| crystal | case | theory | remark | result |
|---|---|---|---|---|
| amorphous indium gallium zinc oxide with an atomic ratio of In:Ga:Zn = 2:3:1 | O atom (of a hydroxyl; neighbours In at 2.19 Å (which has 6 O), In at 2.20 Å (6 O), In at 2.32 Å (5 O); H at 1.005 Å; 1.01 Å from the defect) at interstitial H (charge +1; as a hydroxyl; nearest metals Ga at 2.6 Å, Zn at 2.6 Å, In at 2.7 Å, In at 2.7 Å and In at 2.7 Å) | r2SCAN ΔSCF | a learned potential made the glass; the structure isn't a minimum in HSE06; includes a lasting rearrangement of the glass; without the cell's charged background, about 0.2 eV higher per unit of positive charge | O 1s BE shift vs. mean O BE of the defect-free film 0.89 eV |
| Ru(0001) surface with a 1/4 ML p(2×2) oxygen adlayer in hcp hollow sites | O atom (in C12H9Co2O6; bonded to C; O-C 1.14 Å; one of 2 alike) of reacted dicobalt hexacarbonyl tert-butylacetylene (split into C12H9Co2O6 (on O and Ru) and H (on Ru)), surface concentration Γ = 0.57 nm⁻² | r2SCAN ΔSCF on r2SCAN+rVV10 geometries | not checked against measurements; other products may be lower | ΔE_B(O 1s) + Φ(adsorbate-free surface), relative to gaseous Co2(CO)6(HC≡CtBu), O bonded to C -1.77 eV; initial-state part of the O 1s shift (relative to O bonded to C in gaseous CCTBA, after adding the adsorbate-free surface's work function) 0.25 eV; final-state (screening) part of the O 1s shift (relative to O bonded to C in gaseous CCTBA, after adding the adsorbate-free surface's work function) -2.02 eV |
| hydroxylated α-cristobalite SiO₂(101) (single silanols, 4.9 OH/nm²) | O atom (in C4H12NO3Si; bonded to 2 O) of the adsorbed product of the step O-SiH2(NEt2)* + O3 → O-SiH(NEt2)(OOOH)* (earlier: SiH2(NEt2)2 binds at O-H and loses NEt2 as HNEt2), surface concentration Γ = 0.61 nm⁻² | r2SCAN ΔSCF on r2SCAN+rVV10 geometries | not checked against measurements; the product may have lower forms; less sure, as electrons probably drifted into a level that the hole pulls down | core-level O 1s binding-energy shift relative to O bonded to 2 O in gaseous O₃ -6.37 eV; screening contribution to the O 1s CLS vs. O bonded to 2 O in gas-phase O₃ -2.30 eV |
| monoclinic HfO₂ | lithium interstitial complexed with aluminum on the hafnium site (Liᵢ–Al_Hf), charge 0, atom: O with 1 Li at 2.00 Å, 1 Al at 2.01 Å and 2 Hf at 2.13 to 2.20 Å, 2.0 Å from the defect | PBEsol ΔSCF on r2SCAN geometries | such values missed their lab check | O 1s BE shift referenced to the same crystallographic site in the pristine host -0.11 eV; O 1s core-level binding energy shift relative to the average over O sites in the perfect crystal -0.35 eV |
| amorphous In-Ga oxide (In:Ga = 1:2) | O atom (neighbours Ga at 1.80 Å (which has 4 O), Ga at 1.92 Å (4 O), In at 2.22 Å (6 O); 3.12 Å from the defect) at an O vacancy (charge 0; the missing O was bonded to 3 Ga; nearest metals Ga at 1.5 Å, Ga at 1.6 Å, Ga at 2.6 Å, In at 3.1 Å and Ga at 3.4 Å) | LAK ΔSCF on r2SCAN geometries | not checked against measurements; a learned potential made the glass | O 1s BE shift vs. mean O BE of the defect-free film -0.03 eV |
| β-Si3N4(0001) with 6.0 Si-H and 6.0 NH per nm² | O atom (in HO2; bonded to O, and to Si of the surface) of reacted O2 (turned into HO2 (with H from the slab, on Si)), coverage 0.67 per nm² | HSE06 ΔSCF on r2SCAN+rVV10 geometries | not checked against measurements; other products may be lower; less sure, as electrons probably drifted into a level that the hole pulls down | O 1s core-level shift with respect to O bound to 2 H atoms in gaseous H₂O -2.57 eV |
| amorphous InGaZnO4 with 6.9 OH per nm² | O atom (in F4HMoO; bonded to H and Mo, and to Ga of the surface) of the adsorbed product of the step O-MoF5* + H2O → O-MoF4(OH)* + HF (earlier: MoF6 binds at O-H and loses F as HF), coverage 0.86 per nm² | HSE06 ΔSCF on r2SCAN+rVV10 geometries | not checked against measurements; one small patch, and a learned potential made the glass; the surface is metastable, as it has a lower form; the product may have lower forms | O 1s core-level shift with respect to O bound to 2 H atoms in gaseous H₂O -2.38 eV |
| a-In-Ga-O (cation ratio In:Ga = 1:1) | O atom (neighbours Ga at 1.97 Å (which has 5 O), In at 2.08 Å (5 O), In at 2.14 Å (5 O), In at 2.33 Å (7 O); 3.69 Å from the defect) at interstitial H (charge -1; as H on metal; nearest metals Ga at 1.8 Å, In at 1.9 Å, In at 3.0 Å, In at 3.6 Å and In at 3.7 Å) | HSE06 ΔSCF on r2SCAN geometries | not checked against measurements; a learned potential made the glass; usually not the lowest form at this charge; includes a lasting rearrangement of the glass; without the cell's charged background, about 0.2 eV higher per unit of positive charge | O 1s BE shift vs. mean O BE of the defect-free film -0.68 eV |
| a-SiO₂-coated a-InGaZnO₄ | O atom (bonded to 1 H at 1.04 Å and 2 Ga at 1.84 to 1.98 Å; bonded to the added H; 4.6 Å into the amorphous InGaZnO4 from the interface) at a Ga vacancy with added 3 H (charge 0; 3.0 Å into the amorphous InGaZnO4 from the interface) in a stack | PBEsol ΔSCF on HSE06 geometries | atoms' shifts narrowly missed their lab check; one small model of the interface; includes a wider rearrangement of the stack; an unsure alignment; atoms move off their sites | O 1s core-level shift relative to the same atom in the defect-free structure 0.06 eV; O 1s initial-state shift referenced to the same atom without the defect -0.33 eV; final-state term of ΔE_B(O 1s) relative to the same atom in the defect-free model 0.39 eV |
| a-Ga-Zn-O (cation ratio Ga:Zn = 2:1) | O atom (neighbours Ga at 1.83 Å (which has 4 O), Ga at 1.84 Å (4 O), Zn at 1.94 Å (4 O); 2.24 Å from the defect) at an O vacancy holding one H (charge +1; as H on metal; the missing O was bonded to 2 Ga and 1 Zn; nearest metals Ga at 1.6 Å, Zn at 2.4 Å, Ga at 2.4 Å, Ga at 3.1 Å and Ga at 3.1 Å) | r2SCAN ΔSCF | not checked against measurements; a learned potential made the glass; without the cell's charged background, about 0.2 eV higher per unit of positive charge | O 1s BE shift vs. mean O BE of the defect-free film 0.36 eV |
| Si₄O₅N₂ on (001) silicon | O atom (bonded to 2 Si at 1.61 to 1.64 Å with an angle of 152°; 3.4 Å from the defect's centre; 0.6 Å into the amorphous Si4O5N2 from the interface) at an O vacancy with added H (charge +1; 0.1 Å into the Si from the interface) in a stack | PBEsol ΔSCF on HSE06 geometries | atoms' shifts narrowly missed their lab check; one small model of the interface | O 1s binding energy shift relative to the average inside the defect-free amorphous Si₄O₅N₂ -0.19 eV; O 1s binding energy shift due to initial-state effects, relative to the line averaged over the interior of the amorphous Si₄O₅N₂ before the defect is introduced 0.73 eV; O 1s final-state shift, referenced to the mean peak position in the interior of the pristine amorphous Si₄O₅N₂ -0.92 eV |
| amorphous SiO₂ with an orthorhombic Hf₀.₅Zr₀.₅O₂(100) overlayer | O atom (bonded to 1 Si at 1.58 Å and 1 Hf at 2.07 Å with an angle of 97°; 4.7 Å from the defect's centre; 0.5 Å into the amorphous SiO2 from the interface) at an O vacancy (charge -2; 3.0 Å into the orthorhombic Hf0.5Zr0.5O2 from the interface) in a stack | HSE06 ΔSCF | atoms' shifts narrowly missed their lab check; one small model of the interface; the alloy is an ordered stand-in; includes this model's interface dipole | O 1s core-level shift vs. the average line in pristine orthorhombic Hf₀.₅Zr₀.₅O₂ -0.51 eV |
| anatase TiO₂(101) fluorinated to 5.2 terminal and 5.2 bridging F per nm² | O atom (bonded to C, and to Ti of the surface) of intact adsorbed HCOOH, surface concentration Γ = 0.86 nm⁻² | r2SCAN ΔSCF on r2SCAN+rVV10 geometries | not checked against measurements | O 1s binding energy shift relative to O bonded to C in gas-phase HCOOH 0.53 eV; O 1s CLS in the initial-state approximation, relative to O bonded to C in isolated HCOOH molecules 2.59 eV; final-state relaxation contribution to the O 1s chemical shift from oxygen bonded to carbon in the free HCOOH molecule -2.06 eV |
| a-Al₂O₃-coated a-SiO₂ | O atom (bonded to 1 H at 0.98 Å and 2 Al at 1.80 to 1.81 Å; bonded to the added H; 0.5 Å into the amorphous SiO2 from the interface) at interstitial H (charge +1; 1.5 Å into the amorphous SiO2 from the interface) in a stack | HSE06 ΔSCF | atoms' shifts narrowly missed their lab check; one small model of the interface; includes a wider rearrangement of the stack | O 1s core-level shift relative to the same atom in the defect-free structure 1.89 eV |
| a-In-Zn-O (cation ratio In:Zn = 1:1) | O atom (of a hydroxyl; neighbours Zn at 1.93 Å (which has 4 O), Zn at 1.94 Å (4 O); H at 0.980 Å; 0.98 Å from the defect) at interstitial H (charge -1; as a hydroxyl; nearest metals Zn at 2.5 Å, Zn at 2.6 Å, Zn at 2.7 Å, In at 2.9 Å and Zn at 3.2 Å) | LAK ΔSCF on r2SCAN geometries | a learned potential made the glass; it may ionize in a larger cell; metals trap two of the electrons, and in HSE06 such forms are almost never as stable as charge +1; without the cell's charged background, about 0.2 eV higher per unit of positive charge | O 1s BE shift vs. mean O BE of the defect-free film 1.03 eV |
| sandwich of non-crystalline HfO₂ between tungsten (110) slabs enriched in oxygen by 6.2 atoms per nm² | added O atom (bonded to 3 W at 2.11 to 2.26 Å and 2 Hf at 2.41 to 2.43 Å; 1.4 Å outside the electrode's outer plane) at interstitial O (1.4 Å outside the electrode's outer plane) in a stack | PBEsol ΔSCF on r2SCAN geometries | atoms' shifts narrowly missed their lab check; one small model of the interface; the stack has a lower, rebuilt form; the shift's zero is unsure by a few tenths of an eV | O 1s core-level shift (CLS) referenced to the average binding energy 3 to 5.5 Å from the metal in amorphous HfO₂ with the defect absent 0.13 eV; initial-state component of the O 1s CLS vs. the mean line in defect-free a-HfO₂ at 3–5.5 Å from the metal 0.94 eV; final-state contribution to the O 1s core-level shift relative to the average line 3 to 5.5 Å from the metal in defect-free amorphous HfO₂ -0.81 eV |
| amorphous indium gallium zinc oxide with an atomic ratio of In:Ga:Zn = 1:1:2 | hydroxyl's O at interstitial H (charge +1) | HSE06 ΔSCF on r2SCAN geometries | a learned potential made the glass; without the cell's charged background, about 0.2 eV higher per unit of positive charge; some sites include a lasting rearrangement of the glass | O 1s core-level shift (CLS) averaged over the 3 sites with 1 In, 1 Ga and 1 Zn as bonded neighbours, referenced to the mean O binding energy in the defect-free film 1.93 eV; chemical shift of the O 1s binding energy with respect to its average in the defect-free film, averaged over the 9 O atoms bound to 1 In and 2 Zn 1.54 eV; ΔE_B(O 1s) relative to the O average in the defect-free film (mean of the 3 sites coordinated to 3 Zn) 1.48 eV |
| monoclinic ZrO₂ | osmium on the zirconium site (Os_Zr), charge -2, atom: O with 3 Zr at 2.07 to 2.13 Å, 2.9 Å from the defect | r2SCAN ΔSCF | such values missed their lab check | O 1s BE shift referenced to the same crystallographic site in the pristine host -0.97 eV; O 1s core-level binding energy shift relative to the average over O sites in the perfect crystal -0.74 eV; initial-state component of the oxygen 1s XPS chemical shift, referenced to the same crystallographic site in the defect-free host -0.90 eV; final-state term of the O 1s CLS (referenced to the equivalent site in the defect-free bulk) -0.07 eV |
| amorphous indium gallium zinc oxide with an atomic ratio of In:Ga:Zn = 3:1:1 | O atom (of a hydroxyl; neighbours In at 2.20 Å (which has 5 O), In at 2.22 Å (5 O), In at 2.40 Å (6 O); H at 1.003 Å; 1.0 Å from the defect) at interstitial H (charge +1; as a hydroxyl; nearest metals In at 2.6 Å, Ga at 2.7 Å, In at 2.7 Å, In at 2.8 Å and In at 2.8 Å) | HSE06 ΔSCF on r2SCAN geometries | a learned potential made the glass; without the cell's charged background, about 0.2 eV higher per unit of positive charge | O 1s BE shift vs. mean O BE of the defect-free film 1.02 eV |
| amorphous Al2O3 on amorphous In3GaZn2O8 | O atom (bonded to 3 Al at 1.77 to 1.81 Å; 2.7 Å from the defect's centre; 1.1 Å into the amorphous Al2O3 from the interface) at an O vacancy (charge +2; 1.1 Å into the amorphous In3GaZn2O8 from the interface) in a stack | PBEsol ΔSCF on HSE06 geometries | atoms' shifts narrowly missed their lab check; one small model of the interface; includes a wider rearrangement of the stack | O 1s binding energy shift relative to the average inside the defect-free amorphous Al₂O₃ 1.31 eV; O 1s binding energy shift due to initial-state effects, relative to the line averaged over the interior of the amorphous Al₂O₃ before the defect is introduced 1.32 eV; O 1s final-state shift, referenced to the mean peak position in the interior of the pristine amorphous Al₂O₃ -0.01 eV |
| amorphous In-Ga-Zn oxide (In:Ga:Zn = 2:1:1) | O atom (neighbours Zn at 1.83 Å (which has 3 O), Zn at 1.95 Å (5 O), Zn at 1.97 Å (4 O); 2.78 Å from the defect) at interstitial H (charge -1; as H on metal; nearest metals In at 1.8 Å, In at 2.7 Å, Zn at 2.8 Å, Zn at 2.9 Å and Zn at 3.5 Å) | LAK ΔSCF on r2SCAN geometries | not checked against measurements; a learned potential made the glass; usually not the lowest form at this charge; without the cell's charged background, about 0.2 eV higher per unit of positive charge | O 1s BE shift vs. mean O BE of the defect-free film -0.68 eV |
| a-HfO₂-coated a-In₂O₃ | O atom (bonded to 2 Hf at 2.06 to 2.13 Å and 1 La at 2.24 Å; bonded to the added La; 2.8 Å into the amorphous HfO2 from the interface) at an O vacancy with 2 La in place of 2 Hf beside it (charge 0; 1.6 Å into the amorphous HfO2 from the interface) in a stack | HSE06 ΔSCF | atoms' shifts narrowly missed their lab check; one small model of the interface; includes a wider rearrangement of the stack; includes this model's interface dipole | O 1s binding energy shift relative to the average inside the defect-free amorphous In₂O₃ -0.58 eV |
| hydroxylated α-Al₂O₃(11̄02) (4.1 terminal OH/nm², 4.1 bridging OH/nm²) | O atom (bonded to H and C; donating an H bond to O) of intact adsorbed acetylacetone (enol), surface concentration Γ = 0.82 nm⁻² | HSE06 ΔSCF on r2SCAN+rVV10 geometries | not checked against measurements; at best metastable, as a reacted form is lower | O 1s binding energy shift referenced to the O bonded to H and C in gas-phase Hacac -0.42 eV |
| bare Ge(100), with buckled dimers (p(2×2)) | O atom (bonded to H and C; donating an H bond to O) of intact adsorbed hexafluoroacetylacetone (enol), coverage 0.78 per nm² | PBEsol ΔSCF on r2SCAN+rVV10 geometries | not checked against measurements | O 1s BE shift vs. O bound to H and C in Hhfac vapor -3.14 eV |